Simulation summary

Task: estimate the r²SCAN with HSE06 band edges result for Zr on Tm's site in TmAcWO6 (P312) (remark: further charges may be stable).
Answer: number of unpaired spins in the +1 charge state (4f electrons not counted) 0.00 and number of unpaired spins in the 0 charge state (4f electrons not counted) 1

Task: estimate the r²SCAN with HSE06 band edges result for a substitutional Er impurity at the Ba site in B1 Ba1 F2 Ga1 O3 (P6<sub>3</sub>/m, hexagonal).
Answer: number of unpaired spins in the +1 charge state (4f electrons not counted) 0.00, number of unpaired spins in the 0 charge state (4f electrons not counted) 1 and number of unpaired spins in the -1 charge state (4f electrons not counted) 0.00

Q: What does r²SCAN with HSE06 band edges give for antisite Pt on the Sm sublattice in Ba1 O5 Pt1 Sm2 (P4/mbm, tetragonal) (remark: further charges may be stable)?
A: The number of unpaired spins in the +1 charge state (4f electrons not counted) is 0.00, the number of unpaired spins in the -1 charge state (4f electrons not counted) is 0.00, the number of unpaired spins in the -2 charge state (4f electrons not counted) is 1 and the number of unpaired spins in the -3 charge state (4f electrons not counted) is 0.00.

Task: estimate the r²SCAN with HSE06 band edges result for a substitutional Mg impurity at the Dy site in double perovskite Sr<sub>2</sub>DyNbO<sub>6</sub>.
Answer: number of unpaired spins in the +2 charge state (4f electrons not counted) 1, number of unpaired spins in the +1 charge state (4f electrons not counted) 0.00, number of unpaired spins in the 0 charge state (4f electrons not counted) 1 and number of unpaired spins in the -1 charge state (4f electrons not counted) 0.00